Simulation summary

crystal  symmetry  case  theory  remark  surface energy [J/m2]
Na5H4F  C2/m  (110) surface, 9.5 Å film  MS-B86bl  doubtful: it includes the strain energy of another functional's geometry  0.54
CsInBr2(001) surface  C2/c, #15  10.0 Å thin film  r2SCAN  doubtful: it includes the strain energy of another functional's geometry  0.06
LaSc2Ga4(100) surface  Immm, #71  8.1 Å thin film  r2SCAN  -  1.37
Au3In(001) surface  Pmmn, #59  15.4 Å thin film  HSE06  doubtful: it includes the strain energy of another functional's geometry  0.65
Sc3PtZn3Si2(10-10) surface  P-62m, #189  5.6 Å thin film  r2SCAN  -  1.66
scheelite ScVO4(001) surface  -  7.9 Å thin film  SevenNet-0+D3(BJ) (machine-learned potential)  -  0.72
Nb2CrMn(110) surface  Fm-3m, #225  4.3 Å thin film  PBEsol  -  2.71
Cs2TeCl4Br2(100) surface  I4/mmm, #139  7.5 Å thin film  r2SCAN  -  0.10
MgBeSe2  I-42d  (110) surface, 6.0 Å film  SevenNet-l3i5+D3(BJ) (machine-learned potential)  -  0.70
Ni3AuZn2(101) surface  P4/mmm, #123  8.0 Å thin film  r2SCAN  -  1.78
Ti2MoPd  Fm-3m  (110) surface, 11.0 Å film  LDA  doubtful: it includes the strain energy of another functional's geometry  2.50
Tl2MnSnCl6(11-20) surface  R-3, #148  11.1 Å thin film  BEEF-vdW  not the ground state; doubtful: it includes the strain energy of another functional's geometry  0.13